Simulation summary

crystal	space group	method	formation energy per atom [eV per atom]
AlNOF4	Cmcm	r²SCAN+rVV10	-2.45
TiNbTe	P4/nmm	r²SCAN+rVV10	-0.51